- Sc2PdGa3 (P63/mmc), (10-10) surface, 4.6 Å film: DFT-r2SCAN density of states N(E) averaged over approximately EF ± 0.2 eV 0.863 states/eV per atom
- gadolinium thallium telluride (GdTl₉Te₆) (No. 87), zinc incorporated on the thallium sublattice (ZnTl) (9-fold site), 1 in 18: DFT-PBEsol unit cell dimension a 8.774 Å, lattice parameter c 12.99 Å, avg. dopant–NN distance (9 neighbors) 3.283 Å, atomic volume change ΔΩ/Ω0 -0.461 %
- indium gallium phosphide (In₅GaP₆) (No. 5), neutral vacant phosphorus site (VP) (site 1 of 3), 36-atom cell: DFT-r2SCAN (remark: doubtful: the moment doesn't fit the electron count, so bands are partly filled on this k-mesh) net spin magnetisation per cell 0.833 μ_B, highest spin magnetic moment among all atomic sites 0.058 μ_B
- Sc₆Se₂Te₃S (No. 5): DFT-r2SCAN enthalpy of formation -1.61 eV atom⁻¹